Relaxed structures from a DFT study of the ligand transfer O* + CCl4 → O-CCl3* + Cl*, which hands Cl to a top Ti atom (originally bonded to 5 O) on bare anatase TiO2(101)

They can include metastable forms and reference structures, such as a clean host or a free molecule. Learned potentials proposed many of the starting structures, and made any amorphous part.

A slab (CCl4O128Ti64), relaxed in r2SCAN+rVV10 with the first 48 atoms held:
197
Lattice="12.7285 0 0 -3.7716 12.1569 0 0 0 30" pbc="T T F"
O 11.499 0.903 6
O 6.255 2.423 6
O 1.01 3.942 6
O 8.494 5.462 6
O 3.249 6.982 6
O -1.995 8.501 6
O 5.488 10.021 6
O 0.244 11.54 6
O 8.688 0.63 6.66
O 3.443 2.15 6.66
O 10.927 3.67 6.66
O 5.682 5.189 6.66
O 0.438 6.709 6.66
O 7.922 8.229 6.66
O 2.677 9.748 6.66
O -2.568 11.268 6.66
Ti 2.732 0.33 6.878
Ti 10.216 1.849 6.878
Ti 4.971 3.369 6.878
Ti -0.273 4.889 6.878
Ti 7.211 6.408 6.878
Ti 1.966 7.928 6.878
Ti 9.45 9.448 6.878
Ti 4.205 10.967 6.878
Ti 12.449 0.203 7.408
O 1.151 1.494 7.402
Ti 7.205 1.722 7.408
O 8.635 3.014 7.402
Ti 1.96 3.242 7.408
O 3.39 4.533 7.402
Ti 9.444 4.762 7.408
O -1.854 6.053 7.402
Ti 4.199 6.281 7.408
O 5.63 7.573 7.402
Ti -1.045 7.801 7.408
O 0.385 9.092 7.402
Ti 6.439 9.32 7.408
O 7.869 10.612 7.402
Ti 1.194 10.84 7.408
O 2.624 12.132 7.402
O 10.98 1.286 8.378
O 5.735 2.806 8.378
O 0.491 4.326 8.378
O 7.974 5.845 8.378
O 2.73 7.365 8.378
O -2.515 8.884 8.378
O 4.969 10.404 8.378
O -0.276 11.924 8.378
O 2.301 2.989 9.448
O 9.788 4.509 9.449
O -3.708 12.107 9.448
O 7.548 1.468 9.45
O 4.541 6.032 9.451
O -0.697 7.547 9.454
O 6.782 9.071 9.451
O 1.541 10.583 9.467
Ti 11.385 0.984 10.321
Ti 6.139 2.503 10.32
Ti 0.895 4.022 10.321
Ti 8.377 5.549 10.321
Ti 3.139 7.075 10.319
Ti -2.115 8.595 10.304
Ti 5.371 10.107 10.32
Ti 0.161 11.603 10.315
O 4.7 1.221 10.381
O -0.549 2.746 10.378
O 6.937 4.265 10.38
O 1.691 5.786 10.376
O 9.18 7.305 10.38
O 3.934 8.823 10.389
O -1.307 10.339 10.382
O 6.17 11.863 10.38
O 2.371 0.594 10.925
O 9.857 2.113 10.935
O 4.611 3.632 10.92
O -0.631 5.153 10.937
O 6.853 6.673 10.926
O 1.61 8.189 10.946
O 9.095 9.711 10.922
O 3.849 11.23 10.941
Ti 8.428 0.821 10.993
Ti 3.183 2.329 10.983
Ti 10.666 3.859 10.987
Ti 5.423 5.373 10.986
Ti 0.193 6.889 10.987
Ti 7.665 8.42 10.99
Ti -2.815 11.468 10.988
Ti 2.434 9.929 11.067
O 12.241 0.358 11.842
O 6.993 1.878 11.844
O 1.749 3.401 11.844
O 9.234 4.92 11.842
O 3.983 6.441 11.848
O -1.253 7.957 11.844
O 6.224 9.476 11.847
O 0.981 10.996 11.859
O 3.522 2.098 12.947
O 5.753 5.133 12.943
O 8.764 0.568 12.959
O 11.007 3.618 12.956
O 0.525 6.648 12.982
O 8 8.176 12.95
O 2.76 9.684 12.999
O -2.491 11.207 12.954
Ti -0.949 7.74 13.741
Ti 12.573 0.105 13.807
Ti 7.329 1.625 13.811
Ti 2.078 3.136 13.806
Ti 9.566 4.674 13.807
Ti 4.327 6.216 13.8
Ti 6.554 9.237 13.802
Ti 1.369 10.711 13.814
O 5.907 0.331 13.874
O 0.651 1.861 13.861
O 8.143 3.377 13.863
O 2.88 4.908 13.879
O 10.384 6.421 13.866
O 5.135 7.938 13.901
O -0.104 9.452 13.876
O 7.369 10.981 13.864
O 11.061 1.228 14.414
O 5.816 2.742 14.413
O 0.574 4.261 14.45
O 8.052 5.789 14.395
O -2.43 8.827 14.419
O -0.198 11.867 14.405
Ti 4.374 1.443 14.464
Ti -0.879 2.982 14.482
Ti 6.613 4.493 14.46
Ti 1.398 5.998 14.493
O 2.817 7.295 14.485
Ti 8.85 7.544 14.476
O 5.058 10.343 14.458
Ti -1.619 10.602 14.482
Ti 5.845 12.104 14.49
Ti 3.649 9.038 14.695
O 2.956 2.489 15.335
O 10.444 4.031 15.349
O 5.201 5.538 15.327
O 7.453 8.595 15.337
O -3.044 11.623 15.344
O 8.203 0.989 15.35
O -0.073 7.089 15.36
O 2.178 10.11 15.39
O 4.762 1.164 16.415
O -0.493 2.678 16.426
O 7.013 4.238 16.403
O 9.225 7.224 16.419
O -1.217 10.311 16.432
O 6.255 11.85 16.431
O 1.698 5.736 16.514
O 3.994 8.794 16.527
Ti 0.161 6.909 17.196
O 4.054 4.027 17.325
Ti 5.548 5.382 17.337
Ti 8.537 0.751 17.393
O 1.862 0.957 17.372
Ti 3.268 2.21 17.368
O 9.331 2.505 17.384
Ti 10.761 3.776 17.39
O -1.154 5.532 17.402
O 6.322 7.078 17.364
Ti 7.749 8.362 17.36
O 1.098 8.555 17.431
Ti 2.583 9.838 17.405
O 8.589 10.096 17.363
Ti -2.72 11.353 17.389
O 3.34 11.622 17.401
Ti 5.53 0.611 17.919
Ti 0.269 2.124 17.928
Ti 7.734 3.668 17.92
Ti 2.63 5.089 17.91
Ti 9.959 6.688 17.942
Ti -0.453 9.771 17.944
Ti 7.003 11.273 17.936
O 7.046 1.846 18.141
O 1.799 3.33 18.139
O 4.004 6.393 18.073
O -1.216 7.923 18.086
O 6.304 9.477 18.108
O 12.32 0.305 18.168
O 9.28 4.87 18.161
O 1.045 10.968 18.158
Ti 4.829 8.2 18.362
O 9.489 0.064 18.805
O 4.235 1.577 18.782
O 11.709 3.066 18.796
O 6.436 4.621 18.76
O 8.7 7.67 18.785
O -1.776 10.669 18.808
O 1.146 6.153 18.896
O 3.44 9.241 18.886
C 1.138 6.178 20.207
Cl 5.497 7.629 20.425
Cl 2.592 5.128 20.715
Cl -0.342 5.466 20.908
Cl 1.369 7.81 20.881

A slab (CCl4O128Ti64), relaxed in r2SCAN+rVV10 with the first 48 atoms held:
197
Lattice="12.7285 0 0 -3.7716 12.1569 0 0 0 30" pbc="T T F"
O 11.499 0.903 6
O 6.255 2.423 6
O 1.01 3.942 6
O 8.494 5.462 6
O 3.249 6.982 6
O -1.995 8.501 6
O 5.488 10.021 6
O 0.244 11.54 6
O 8.688 0.63 6.66
O 3.443 2.15 6.66
O 10.927 3.67 6.66
O 5.682 5.189 6.66
O 0.438 6.709 6.66
O 7.922 8.229 6.66
O 2.677 9.748 6.66
O -2.568 11.268 6.66
Ti 2.732 0.33 6.878
Ti 10.216 1.849 6.878
Ti 4.971 3.369 6.878
Ti -0.273 4.889 6.878
Ti 7.211 6.408 6.878
Ti 1.966 7.928 6.878
Ti 9.45 9.448 6.878
Ti 4.205 10.967 6.878
Ti 12.449 0.203 7.408
O 1.151 1.494 7.402
Ti 7.205 1.722 7.408
O 8.635 3.014 7.402
Ti 1.96 3.242 7.408
O 3.39 4.533 7.402
Ti 9.444 4.762 7.408
O -1.854 6.053 7.402
Ti 4.199 6.281 7.408
O 5.63 7.573 7.402
Ti -1.045 7.801 7.408
O 0.385 9.092 7.402
Ti 6.439 9.32 7.408
O 7.869 10.612 7.402
Ti 1.194 10.84 7.408
O 2.624 12.132 7.402
O 10.98 1.286 8.378
O 5.735 2.806 8.378
O 0.491 4.326 8.378
O 7.974 5.845 8.378
O 2.73 7.365 8.378
O -2.515 8.884 8.378
O 4.969 10.404 8.378
O -0.276 11.924 8.378
O 2.305 2.991 9.45
O -3.708 12.107 9.447
O 7.544 1.469 9.45
O 9.787 4.513 9.451
O 4.546 6.024 9.458
O -0.7 7.549 9.45
O 6.781 9.066 9.45
O 1.54 10.585 9.462
Ti 11.389 0.987 10.32
Ti 6.133 2.501 10.321
Ti 0.899 4.027 10.323
Ti 8.38 5.551 10.323
Ti 3.127 7.075 10.301
Ti -2.107 8.59 10.321
Ti 5.373 10.104 10.32
Ti 0.157 11.603 10.311
O 4.7 1.223 10.383
O -0.548 2.748 10.379
O 6.933 4.266 10.377
O 1.698 5.785 10.382
O 9.176 7.303 10.381
O 3.936 8.817 10.388
O -1.31 10.343 10.379
O 6.172 11.862 10.38
O 2.372 0.596 10.929
O 9.857 2.115 10.923
O 4.614 3.631 10.94
O -0.631 5.154 10.932
O 6.852 6.669 10.941
O 1.611 8.188 10.932
O 9.092 9.711 10.929
O 3.849 11.23 10.933
Ti 8.434 0.821 10.985
Ti 3.178 2.329 10.99
Ti 10.669 3.859 10.987
Ti 5.436 5.366 10.992
Ti 0.177 6.899 10.992
Ti 7.667 8.422 10.99
Ti -2.816 11.464 10.987
Ti 2.435 9.929 11.06
O 12.243 0.364 11.84
O 6.997 1.89 11.848
O 1.751 3.399 11.843
O 9.221 4.91 11.849
O 3.995 6.443 11.848
O -1.254 7.958 11.844
O 6.224 9.472 11.846
O 0.98 10.996 11.852
O 8.766 0.575 12.944
O 10.998 3.612 12.95
O -2.493 11.206 12.95
O 3.525 2.101 12.959
O 5.762 5.124 13
O 0.52 6.656 12.958
O 7.995 8.163 12.955
O 2.758 9.689 12.983
Ti 4.288 6.228 13.736
Ti 12.585 0.11 13.806
Ti 7.314 1.617 13.803
Ti 2.094 3.157 13.816
Ti 9.575 4.683 13.811
Ti -0.914 7.716 13.81
Ti 6.557 9.227 13.805
Ti 1.36 10.712 13.799
O 5.896 0.342 13.864
O 0.665 1.86 13.866
O 8.125 3.386 13.904
O 2.896 4.909 13.864
O 10.375 6.417 13.86
O 5.14 7.929 13.901
O -0.102 9.452 13.874
O 7.378 10.974 13.857
O 11.066 1.228 14.407
O 0.571 4.269 14.407
O 2.809 7.306 14.439
O -2.43 8.825 14.411
O 5.057 10.341 14.434
O -0.203 11.866 14.401
Ti 4.361 1.444 14.482
O 5.824 2.739 14.477
Ti -0.864 2.979 14.466
Ti 6.637 4.478 14.517
O 8.056 5.779 14.46
Ti 1.363 6.023 14.492
Ti 8.859 7.55 14.481
Ti -1.622 10.592 14.477
Ti 5.861 12.095 14.458
Ti 3.651 9.039 14.679
O 8.205 0.965 15.326
O 10.461 4.03 15.339
O -0.045 7.061 15.349
O 7.443 8.584 15.345
O -3.041 11.63 15.341
O 2.972 2.533 15.355
O 5.156 5.572 15.379
O 2.183 10.115 15.367
O 4.714 1.124 16.416
O -0.459 2.695 16.413
O 1.749 5.699 16.434
O 9.256 7.267 16.415
O -1.244 10.287 16.421
O 6.252 11.828 16.404
O 3.993 8.78 16.509
O 6.954 4.281 16.562
Ti 5.435 5.437 17.19
Ti 8.501 0.68 17.331
O 9.331 2.508 17.334
O 1.871 0.972 17.389
Ti 3.313 2.265 17.404
Ti 10.828 3.826 17.37
O -1.125 5.533 17.373
Ti 0.306 6.824 17.396
O 6.336 7.059 17.43
Ti 7.755 8.369 17.372
O 1.091 8.55 17.38
Ti 2.549 9.803 17.377
O 8.582 10.108 17.369
Ti -2.707 11.38 17.387
O 3.338 11.583 17.384
O 4.143 4.005 17.463
Ti 5.503 0.566 17.901
Ti 0.292 2.126 17.919
Ti 7.9 3.54 17.929
Ti 2.513 5.157 17.946
Ti 10 6.717 17.925
Ti -0.481 9.73 17.925
Ti 7.004 11.276 17.92
O 7.014 1.824 17.976
O 9.323 4.88 18.111
O 4.009 6.403 18.069
O 6.296 9.48 18.106
O 1.028 10.935 18.133
O 12.312 0.322 18.154
O 1.823 3.338 18.162
O -1.185 7.902 18.154
Ti 4.804 8.214 18.36
O 9.47 0.069 18.766
O 4.265 1.55 18.801
O 11.73 3.091 18.782
O 1.241 6.118 18.813
O 8.726 7.679 18.779
O -1.773 10.674 18.796
O 3.385 9.226 18.863
O 6.633 4.694 19.068
C 6.831 4.526 20.337
Cl 8.097 2.988 20.442
Cl 5.322 7.776 20.489
Cl 5.39 4.056 21.235
Cl 7.731 5.784 21.179

A slab (CCl4O128Ti64), relaxed in r2SCAN+rVV10 with the first 48 atoms held:
197
Lattice="12.7285 0 0 -3.7716 12.1569 0 0 0 30" pbc="T T F"
O 11.499 0.903 6
O 6.255 2.423 6
O 1.01 3.942 6
O 8.494 5.462 6
O 3.249 6.982 6
O -1.995 8.501 6
O 5.488 10.021 6
O 0.244 11.54 6
O 8.688 0.63 6.66
O 3.443 2.15 6.66
O 10.927 3.67 6.66
O 5.682 5.189 6.66
O 0.438 6.709 6.66
O 7.922 8.229 6.66
O 2.677 9.748 6.66
O -2.568 11.268 6.66
Ti 2.732 0.33 6.878
Ti 10.216 1.849 6.878
Ti 4.971 3.369 6.878
Ti -0.273 4.889 6.878
Ti 7.211 6.408 6.878
Ti 1.966 7.928 6.878
Ti 9.45 9.448 6.878
Ti 4.205 10.967 6.878
Ti 12.449 0.203 7.408
O 1.151 1.494 7.402
Ti 7.205 1.722 7.408
O 8.635 3.014 7.402
Ti 1.96 3.242 7.408
O 3.39 4.533 7.402
Ti 9.444 4.762 7.408
O -1.854 6.053 7.402
Ti 4.199 6.281 7.408
O 5.63 7.573 7.402
Ti -1.045 7.801 7.408
O 0.385 9.092 7.402
Ti 6.439 9.32 7.408
O 7.869 10.612 7.402
Ti 1.194 10.84 7.408
O 2.624 12.132 7.402
O 10.98 1.286 8.378
O 5.735 2.806 8.378
O 0.491 4.326 8.378
O 7.974 5.845 8.378
O 2.73 7.365 8.378
O -2.515 8.884 8.378
O 4.969 10.404 8.378
O -0.276 11.924 8.378
O 2.304 2.99 9.447
O -0.701 7.553 9.45
O -3.708 12.105 9.45
O 7.548 1.468 9.45
O 9.784 4.508 9.451
O 4.545 6.031 9.45
O 6.787 9.066 9.458
O 1.541 10.586 9.462
Ti 11.386 0.985 10.323
Ti 6.137 2.504 10.321
Ti 0.898 4.024 10.319
Ti 8.376 5.545 10.323
Ti 3.136 7.068 10.32
Ti -2.105 8.594 10.321
Ti 5.364 10.11 10.302
Ti 0.158 11.605 10.311
O 4.699 1.223 10.379
O -0.55 2.745 10.379
O 6.938 4.265 10.381
O 1.694 5.784 10.38
O 9.174 7.308 10.377
O 3.939 8.822 10.388
O -1.309 10.342 10.383
O 6.172 11.858 10.382
O 2.371 0.595 10.929
O 9.856 2.112 10.932
O 4.614 3.633 10.929
O -0.633 5.153 10.923
O 6.855 6.673 10.941
O 1.609 8.19 10.932
O 9.093 9.711 10.94
O 3.852 11.228 10.932
Ti 8.429 0.823 10.993
Ti 3.182 2.329 10.987
Ti 10.67 3.86 10.987
Ti 5.423 5.375 10.991
Ti 0.181 6.895 10.985
Ti 7.681 8.412 10.993
Ti -2.817 11.469 10.99
Ti 2.432 9.925 11.06
O 12.238 0.357 11.843
O 6.994 1.877 11.844
O 1.746 3.393 11.84
O 9.237 4.931 11.849
O 3.992 6.442 11.846
O -1.266 7.951 11.848
O 6.224 9.469 11.848
O 0.983 10.999 11.852
O 3.525 2.097 12.949
O 11.004 3.619 12.95
O 0.514 6.651 12.944
O 8.763 0.568 12.958
O 5.767 5.138 12.954
O 8.008 8.172 13.001
O 2.758 9.688 12.983
O -2.496 11.205 12.959
Ti 6.518 9.252 13.736
Ti 12.571 0.101 13.816
Ti 7.325 1.623 13.811
Ti 2.089 3.141 13.805
Ti 9.558 4.66 13.81
Ti 4.325 6.197 13.805
Ti -0.912 7.729 13.802
Ti 1.367 10.721 13.799
O 5.907 0.333 13.874
O 0.658 1.85 13.866
O 8.139 3.383 13.859
O 2.899 4.895 13.857
O 10.367 6.43 13.904
O 5.144 7.935 13.901
O -0.114 9.461 13.864
O 7.364 10.973 13.864
O 11.058 1.226 14.407
O 5.817 2.743 14.411
O 0.572 4.261 14.406
O 2.816 7.299 14.433
O 5.048 10.345 14.439
O -0.199 11.872 14.401
Ti 4.369 1.448 14.477
Ti -0.864 2.978 14.466
Ti 6.608 4.495 14.481
O 8.062 5.786 14.46
Ti 1.379 6.012 14.457
Ti 8.884 7.528 14.518
O -2.424 8.819 14.477
Ti -1.621 10.601 14.482
Ti 5.845 12.107 14.491
Ti 3.643 9.028 14.679
O 8.209 0.987 15.349
O 2.957 2.495 15.341
O 10.445 4.008 15.338
O 5.201 5.541 15.345
O -0.024 7.071 15.325
O 7.401 8.618 15.379
O 2.181 10.111 15.367
O -3.073 11.604 15.356
O 4.772 1.177 16.421
O -0.473 2.676 16.413
O 6.996 4.199 16.415
O 1.75 5.717 16.403
O -1.211 10.358 16.417
O 6.269 11.835 16.434
O 3.992 8.779 16.509
O 9.166 7.283 16.562
Ti 7.612 8.391 17.191
O -1.165 5.539 17.333
Ti 0.335 6.873 17.33
Ti 8.539 0.722 17.397
O 1.863 0.962 17.389
Ti 3.295 2.25 17.386
O 9.348 2.471 17.373
Ti 10.749 3.718 17.37
O 4.083 4.001 17.369
Ti 5.498 5.307 17.372
O 6.329 7.051 17.43
O 1.121 8.574 17.384
Ti 2.586 9.854 17.376
Ti -2.717 11.359 17.404
O 3.351 11.619 17.38
O 8.596 10.049 17.463
Ti 5.53 0.613 17.925
Ti 0.293 2.128 17.919
Ti 7.742 3.653 17.925
Ti 2.5 5.162 17.919
Ti 10.155 6.599 17.93
Ti -0.444 9.771 17.901
Ti 7.013 11.265 17.946
O -1.197 7.954 17.975
O 9.295 4.842 18.111
O 4.005 6.371 18.106
O 6.267 9.467 18.069
O 1.055 10.972 18.134
O 12.317 0.307 18.162
O 7.068 1.827 18.154
O 1.806 3.339 18.154
Ti 4.772 8.171 18.359
O 9.49 0.039 18.813
O 4.246 1.567 18.796
O 11.717 3.074 18.782
O 6.446 4.584 18.779
O 1.206 6.129 18.766
O -1.751 10.661 18.801
O 3.385 9.227 18.862
O 8.674 7.468 19.068
C 8.892 7.329 20.336
Cl -1.989 6.573 20.44
Cl 5.343 7.806 20.489
Cl 7.959 6.098 21.179
Cl 8.919 8.844 21.234

A slab (CCl4O128Ti64), relaxed in r2SCAN+rVV10 with the first 48 atoms held:
197
Lattice="12.7285 0 0 -3.7716 12.1569 0 0 0 30" pbc="T T F"
O 11.499 0.903 6
O 6.255 2.423 6
O 1.01 3.942 6
O 8.494 5.462 6
O 3.249 6.982 6
O -1.995 8.501 6
O 5.488 10.021 6
O 0.244 11.54 6
O 8.688 0.63 6.66
O 3.443 2.15 6.66
O 10.927 3.67 6.66
O 5.682 5.189 6.66
O 0.438 6.709 6.66
O 7.922 8.229 6.66
O 2.677 9.748 6.66
O -2.568 11.268 6.66
Ti 2.732 0.33 6.878
Ti 10.216 1.849 6.878
Ti 4.971 3.369 6.878
Ti -0.273 4.889 6.878
Ti 7.211 6.408 6.878
Ti 1.966 7.928 6.878
Ti 9.45 9.448 6.878
Ti 4.205 10.967 6.878
Ti 12.449 0.203 7.408
O 1.151 1.494 7.402
Ti 7.205 1.722 7.408
O 8.635 3.014 7.402
Ti 1.96 3.242 7.408
O 3.39 4.533 7.402
Ti 9.444 4.762 7.408
O -1.854 6.053 7.402
Ti 4.199 6.281 7.408
O 5.63 7.573 7.402
Ti -1.045 7.801 7.408
O 0.385 9.092 7.402
Ti 6.439 9.32 7.408
O 7.869 10.612 7.402
Ti 1.194 10.84 7.408
O 2.624 12.132 7.402
O 10.98 1.286 8.378
O 5.735 2.806 8.378
O 0.491 4.326 8.378
O 7.974 5.845 8.378
O 2.73 7.365 8.378
O -2.515 8.884 8.378
O 4.969 10.404 8.378
O -0.276 11.924 8.378
O 7.549 1.469 9.449
O 2.304 2.989 9.449
O 9.789 4.509 9.449
O 4.543 6.028 9.449
O -0.7 7.548 9.45
O 6.783 9.068 9.449
O -3.706 12.107 9.449
O 1.54 10.586 9.452
Ti 11.385 0.987 10.323
Ti 6.141 2.506 10.322
Ti 0.897 4.026 10.322
Ti 8.38 5.546 10.322
Ti 3.135 7.066 10.322
Ti -2.108 8.585 10.323
Ti 5.374 10.105 10.322
Ti 0.134 11.622 10.323
O 4.7 1.223 10.38
O -0.546 2.745 10.38
O 6.939 4.264 10.38
O 1.694 5.784 10.38
O 9.178 7.303 10.38
O 3.934 8.822 10.381
O -1.31 10.342 10.381
O 6.172 11.862 10.38
O 2.375 0.593 10.929
O 9.858 2.112 10.931
O 4.614 3.632 10.929
O -0.631 5.152 10.931
O 6.853 6.672 10.928
O 1.609 8.191 10.933
O 9.093 9.711 10.929
O 3.848 11.229 10.932
Ti 8.43 0.822 10.987
Ti 3.185 2.339 10.986
Ti 10.669 3.861 10.987
Ti 5.424 5.379 10.986
Ti 0.179 6.9 10.988
Ti 7.664 8.419 10.985
Ti 2.421 9.938 10.994
Ti -2.825 11.458 10.986
O 12.243 0.356 11.845
O 6.997 1.875 11.845
O 1.753 3.395 11.845
O 9.236 4.916 11.845
O 3.992 6.436 11.846
O -1.252 7.955 11.845
O 6.23 9.474 11.846
O 0.989 10.992 11.848
O 8.772 0.566 12.955
O 3.528 2.086 12.953
O 11.012 3.607 12.955
O 5.767 5.127 12.952
O 0.524 6.648 12.956
O 8.007 8.166 12.952
O 2.767 9.683 12.964
O -2.482 11.205 12.953
Ti 12.586 0.103 13.812
Ti 7.34 1.621 13.813
Ti 2.096 3.142 13.812
Ti 9.58 4.662 13.812
Ti 4.333 6.184 13.81
Ti -0.908 7.703 13.814
Ti 6.572 9.222 13.809
Ti 1.336 10.737 13.815
O 5.913 0.329 13.871
O 0.668 1.85 13.87
O 8.152 3.37 13.867
O 2.905 4.891 13.87
O 10.392 6.409 13.868
O 5.145 7.93 13.873
O -0.097 9.449 13.871
O 7.384 10.969 13.869
O 11.071 1.22 14.415
O 5.826 2.738 14.416
O 0.58 4.258 14.416
O 8.066 5.778 14.418
O 2.823 7.296 14.431
O -2.423 8.818 14.417
O 5.063 10.336 14.431
O -0.184 11.856 14.42
Ti 4.383 1.455 14.476
Ti -0.861 2.976 14.477
Ti 6.625 4.494 14.472
Ti 1.378 6.015 14.478
Ti 8.866 7.534 14.472
Ti 3.622 9.052 14.499
Ti -1.624 10.576 14.476
Ti 5.858 12.095 14.478
O 2.977 2.493 15.348
O 5.217 5.531 15.346
O 7.457 8.572 15.346
O -3.033 11.611 15.349
O 8.22 0.975 15.351
O 10.46 4.014 15.351
O -0.03 7.055 15.353
O 2.21 10.091 15.358
O 4.791 1.157 16.421
O -0.456 2.678 16.422
O 7.027 4.195 16.417
O 1.767 5.704 16.422
O 9.271 7.239 16.418
O 4.027 8.754 16.444
O -1.218 10.274 16.422
O 6.271 11.814 16.421
Ti 8.563 0.726 17.395
O 1.89 0.95 17.388
Ti 3.32 2.237 17.393
O 9.37 2.474 17.397
Ti 10.799 3.763 17.393
O 4.125 3.984 17.39
Ti 5.548 5.284 17.376
O -1.123 5.512 17.397
Ti 0.307 6.8 17.394
O 6.364 7.032 17.396
Ti 7.792 8.329 17.374
O 1.124 8.544 17.404
Ti 2.558 9.838 17.395
O 8.613 10.072 17.39
Ti -2.687 11.36 17.392
O 3.364 11.589 17.396
Ti 5.554 0.593 17.92
Ti 0.308 2.115 17.922
Ti 7.785 3.64 17.92
Ti 2.542 5.147 17.916
Ti 10.023 6.678 17.922
Ti -0.454 9.713 17.921
Ti 7.031 11.241 17.917
Ti 4.792 8.191 17.963
O 7.082 1.815 18.147
O 9.317 4.855 18.145
O 4.059 6.368 18.103
O -1.171 7.892 18.149
O 6.319 9.428 18.108
O 1.073 10.931 18.145
O 12.334 0.295 18.151
O 1.838 3.326 18.151
O 9.514 0.021 18.801
O 4.27 1.537 18.8
O 11.752 3.063 18.8
O 6.501 4.589 18.792
O 1.26 6.094 18.803
O 8.73 7.62 18.795
O 3.497 9.154 18.812
O -1.737 10.66 18.801
Cl 5.816 7.46 20.611
Cl 3.007 7.141 21.294
C 4.526 7.865 21.809
Cl 4.376 9.616 21.919
Cl 5.024 7.199 23.369
